ErY2CuO6 (space group P-1) by r²SCAN → bulk modulus K 157 GPa
TaNb4S4 (space group I4/m), (310) surface by r²SCAN → vacuum work function 3.80 eV
Mo₂CCl₂ (space group No. 164) by r2SCAN+rVV10 → energy per unit area required to peel a layer from the bulk 19.2 meV/Å^2, monolayer ionization potential 4.79 eV, net sheet magnetisation of a free-standing layer 0 μB per nm², calculated smallest direct bandgap minus fundamental bandgap of an isolated layer 0.21 eV, calculated band gap shift of the free-standing single layer relative to the bulk 0.08 eV
CaTaSiO4N (space group C2/c) by r²SCAN → modulus of rigidity 66 GPa, Young's modulus 170 GPa
CsAu₃S₂(0001) slab (space group No. 164) by r2SCAN+rVV10 → surface energy per unit area 0.28 J m-2
In₅Zr₈N₁₁ (space group No. 166) by r²SCAN → net spin moment 0.00 μB/atom
HfZrSe₄ (space group No. 26) by HSE → calculated direct band gap 1.12 eV
Fe₂VAl (space group No. 160) by r²SCAN → net spin moment 0.00 μB/atom
La₆WO₁₂ (space group No. 148) by r²SCAN → mean atomic volume 16.0 Å³/atom
Ta₆W₅Bi₂ (space group No. 139) by r²SCAN → modulus of rigidity 38 GPa, Young's modulus 101 GPa
Sn2O3 (space group R-3) by HSE → calculated bandgap energy 3.53 eV
Mn₂Ru₃Sn(112̄0) slab (space group No. 164) by RPBE → nitrogen adsorption energy calculated with the RPBE functional -1.02 eV, oxygen adsorption energy calculated with the RPBE functional -0.68 eV, ΔE_N* − ΔE_O* (RPBE) -0.34 eV